Simulation summary

crystal	symmetry	system	functional	remark	ω_max(Γ) [cm-1]
Sb2SeTe2	-	sheet, +2.4% biaxial strain in its plane	DFT (r2SCAN)	without LO-TO splitting	176
cubic GaY3P4	Pm-3m	-	PET-MAD-S 1.6 (machine-learned potential)	without LO-TO splitting	290